Computed values

r²SCAN predicts that MgHf₂Ru₅B₂ in P4/mbm has an unscreened intraband plasma energy of 3.60 eV, a lowest principal unscreened plasma frequency of 2.71 eV, an energy of the lowest plasmon mode of 22.07 eV, a solar absorptance of an opaque sample of 44 %, a luminous transmittance T_lum for a 10 nm thin film of 28 % and a width of the energy range where the principal components of Re ε differ in sign of 0.00 eV. r²SCAN gives HfTa₅Ru₆ in Cmmm an unscreened intraband plasma energy of 4.40 eV, a lowest principal unscreened plasma frequency of 3.76 eV, an energy of the lowest plasmon mode of 16.77 eV, a solar absorptance of an opaque sample of 42 %, a luminous transmittance T_lum for a 10 nm thin film of 19 % and a width of the energy range where the principal components of Re ε differ in sign of 0.00 eV. r²SCAN predicts that Ti₄Ir₇Si₆ in Im3̄m has an unscreened intraband plasma energy of 2.06 eV, an energy of the lowest plasmon mode of 22.95 eV, a solar absorptance of an opaque sample of 49 %, a luminous transmittance T_lum for a 10 nm thin film of 17 % and a ⟨ε_2^inter⟩ (800–2500 nm) of 13. r²SCAN predicts that NdPdAs in P63/mmc has an unscreened intraband plasma energy of 2.00 eV, a lowest principal unscreened plasma frequency of 1.27 eV, an energy of the lowest plasmon mode of 13.67 eV, a solar absorptance of an opaque sample of 53 %, a luminous transmittance T_lum for a 10 nm thin film of 28 % and a width of the energy range where the principal components of Re ε differ in sign of 0.00 eV. r²SCAN gives Ti₂Pt₉Sb in P4/mmm an unscreened intraband plasma energy of 2.31 eV, a lowest principal unscreened plasma frequency of 1.76 eV, a solar absorptance of an opaque sample of 41 %, a luminous transmittance T_lum for a 10 nm thin film of 10 %, a width of the energy range where the principal components of Re ε differ in sign of 0.00 eV and a ⟨ε_2^inter⟩ (800–2500 nm) of 38. r²SCAN predicts that Sr4Cu in Pm-3m has an unscreened intraband plasma energy of 3.12 eV, an energy of the lowest plasmon mode of 4.41 eV, a width of the transparency window above the plasmon of 0.00 eV, a quasi-static Q_LSPR (−ε_1/ε_2) at 633 nm of 1.2, a solar absorptance of an opaque sample of 36 % and a luminous transmittance T_lum for a 10 nm thin film of 59 %. r²SCAN gives Zr₄SiC₂P in P6̄m2 an unscreened intraband plasma energy of 3.17 eV, a lowest principal unscreened plasma frequency of 1.75 eV, an energy of the lowest plasmon mode of 18.68 eV, a quasi-static Q_LSPR (−ε_1/ε_2) at 633 nm of 0.17, a solar absorptance of an opaque sample of 47 % and a luminous transmittance T_lum for a 10 nm thin film of 29 %. r²SCAN predicts that La₂RuPdN in P4/mmm has an unscreened intraband plasma energy of 4.41 eV, a lowest principal unscreened plasma frequency of 3.41 eV, an energy of the lowest plasmon mode of 11.66 eV, a quasi-static Q_LSPR (−ε_1/ε_2) at 633 nm of 0.24, a solar absorptance of an opaque sample of 45 % and a luminous transmittance T_lum for a 10 nm thin film of 31 %. r²SCAN gives BaAgGa11 in C2/m an unscreened intraband plasma energy of 5.93 eV, a lowest principal unscreened plasma frequency of 5.17 eV, an energy of the lowest plasmon mode of 12.56 eV, a quasi-static Q_LSPR (−ε_1/ε_2) at 633 nm of 0.97, a solar absorptance of an opaque sample of 19 % and a luminous transmittance T_lum for a 10 nm thin film of 10 %. r²SCAN predicts that CaAuIn₄ in Cmcm has an unscreened intraband plasma energy of 4.65 eV, a lowest principal unscreened plasma frequency of 4.24 eV, an energy of the lowest plasmon mode of 11.24 eV, a quasi-static Q_LSPR (−ε_1/ε_2) at 633 nm of 0.61, a solar absorptance of an opaque sample of 28 % and a luminous transmittance T_lum for a 10 nm thin film of 17 %. r²SCAN gives Ca₅CuAg₄ in P4/mmm an unscreened intraband plasma energy of 6.25 eV, an energy of the lowest plasmon mode of 10.26 eV, a quasi-static Q_LSPR (−ε_1/ε_2) at 633 nm of 1.1, a solar absorptance of an opaque sample of 29 %, a luminous transmittance T_lum for a 10 nm thin film of 51 % and a width of the energy range where the principal components of Re ε differ in sign of 0.00 eV. r²SCAN gives In₄Sn₃ in R3̄m an unscreened intraband plasma energy of 7.29 eV, a lowest principal unscreened plasma frequency of 7.03 eV, an energy of the lowest plasmon mode of 12.03 eV, a quasi-static Q_LSPR (−ε_1/ε_2) at 633 nm of 1.9, a solar absorptance of an opaque sample of 14 % and a luminous transmittance T_lum for a 10 nm thin film of 16 %. r²SCAN gives Pd₃Cu in I4/mmm an unscreened intraband plasma energy of 4.98 eV, a lowest principal unscreened plasma frequency of 4.29 eV, an energy of the lowest plasmon mode of 7.66 eV, a quasi-static Q_LSPR (−ε_1/ε_2) at 633 nm of 0.68, a solar absorptance of an opaque sample of 29 % and a luminous transmittance T_lum for a 10 nm thin film of 24 %. r²SCAN predicts that La₂Pt₄In₃Sn in P4̄m2 has an unscreened intraband plasma energy of 4.21 eV, a lowest principal unscreened plasma frequency of 2.99 eV, an energy of the lowest plasmon mode of 11.31 eV, a quasi-static Q_LSPR (−ε_1/ε_2) at 633 nm of 0.44, a solar absorptance of an opaque sample of 39 % and a luminous transmittance T_lum for a 10 nm thin film of 36 %. r²SCAN gives Ta5Ru6Ge in Immm an unscreened intraband plasma energy of 3.30 eV, a lowest principal unscreened plasma frequency of 2.78 eV, an energy of the lowest plasmon mode of 23.79 eV, a solar absorptance of an opaque sample of 44 %, a luminous transmittance T_lum for a 10 nm thin film of 15 % and a width of the energy range where the principal components of Re ε differ in sign of 0.00 eV. r²SCAN gives CaMn₆Ge₆ in P6/mmm an unscreened intraband plasma energy of 3.27 eV, a lowest principal unscreened plasma frequency of 2.97 eV, an energy of the lowest plasmon mode of 17.45 eV, a solar absorptance of an opaque sample of 47 %, a luminous transmittance T_lum for a 10 nm thin film of 23 % and a width of the energy range where the principal components of Re ε differ in sign of 0.00 eV.